{"formula": "periodic bulk crystal of HfF4", "sg": "C2/c", "case": "etch reaction HfF4(s) + CH3SH(g) → HfF3(SCH3)(g) + HF(g)", "xc": "HSE06-D3(BJ)//r²SCAN+rVV10", "remark": "only r2SCAN+rVV10 has a lab check's verdict", "overall reaction energy per atom removed [eV]": 3.24}
{"formula": "aniline adsorbed on Ge(100)-(2×1), with one OH and one H on each dimer, and every OH on the same side of the row", "case": "molecular adsorption, coverage 0.78 nm⁻²", "xc": "RPBE-D3//r²SCAN+rVV10", "remark": "not checked against measurements", "adsorption energy (negative if bound) [eV]": -0.76}
{"formula": "aqueous cleavage of the B-N bond of B(NH2)(OH)-NHB(NH2)2 (a cluster model of boron nitride) by F⁻", "case": "3 additional explicit H₂O, etchant at 1 mol L⁻¹, associative reaction path", "xc": "LC-ωPBE-D3(BJ)/SMD//B3LYP-D4", "remark": "this method missed its lab check", "Gibbs energy of the reactant complex relative to the separated reactants (25 °C) [kJ/mol]": 37.9, "Gibbs energy of the first transition state relative to the separated reactants (B-F forms, 25 °C) [kJ/mol]": 85.3, "Gibbs energy of the first intermediate relative to the separated reactants (adduct, 25 °C) [kJ/mol]": 74.6, "Gibbs energy of the second transition state relative to the separated reactants (H transfer, 25 °C) [kJ/mol]": 91.3, "Gibbs energy of the second intermediate relative to the separated reactants (adduct, 25 °C) [kJ/mol]": 88.3, "Gibbs energy of the third transition state relative to the separated reactants (B-N breaks, 25 °C) [kJ/mol]": 102.8}
{"formula": "reaction Rh(acac)(CO)2* → Rh(CO)2* + acac* on Rh(111) precovered with 10.2 Si per nm²", "case": "1.57 nm² cell, acac: acetylacetonate", "xc": "rev-vdW-DF2", "remark": "this method missed its lab check on clean surfaces' barriers; it binds differently on the clean surface", "energy of the transition state less that on the clean surface, both relative to the gas [eV]": -0.40}
{"formula": "3-layer stack of MoSi2N4 in AbBcBbA BaAcAaB AbBcBbA stacking", "case": "anion positions in capital letters, lowest atomic plane first", "xc": "HSE06 on r²SCAN+rVV10 geometries", "remark": "not checked against measurements", "calculated band gap [eV]": 2.31}
{"formula": "wurtzite InN", "sg": "P63mc", "case": "interstitial As, with chemical potentials relative to the elements of -0.78 eV for As", "xc": "r²SCAN with HSE06 band edges + a hydrogenic model with r²SCAN's band mass", "remark": "an unsure finite-size correction; a lower state may be missing; not checked against measurements", "formation energy with Fermi level at valence band top (charge +2) [eV]": 2.73, "formation energy with Fermi level at valence band top (charge +1) [eV]": 3.38, "formation energy with Fermi level at valence band top (charge 0) [eV]": 4.05}
{"formula": "InGaZnO4 in a low-density amorphous state at 4.75 g/cm³", "case": "Ga atom (bonded to 4 O; 3.87 Å from the defect) at an O vacancy (charge 0; the missing O was bonded to 1 Ga and 2 Zn; nearest metals Ga at 1.5 Å, Zn at 1.7 Å, Zn at 2.8 Å, In at 3.1 Å and Ga at 3.6 Å)", "xc": "HSE06 on r²SCAN geometries", "remark": "such values missed their lab check; a learned potential made the glass", "quadrupole coupling C_Q of ⁷¹Ga [MHz]": -9.6}
{"formula": "4H-SiC", "case": "Al atom occupying a Si lattice site paired with a B atom occupying a Si lattice site, 4H polytype, charge -1, Cs symmetry, local vibrational mode: the 3rd highest of 3, mostly of atoms other than the defect's B, in a phonon gap", "xc": "HSE06 at r²SCAN's lattice", "remark": "its lab check passed, but had no case like this", "harmonic wavenumber [cm-1]": 705}